At the HSEsol level, W2CoRuCu3Ni in C2/m (remark: doubtful: the cell and its end members may not have kept one structure) shows an energy of mixing from W2Ru2Cu3Ni and W2Co2Cu3Ni in the Fmmm structure of -97.77 meV/atom.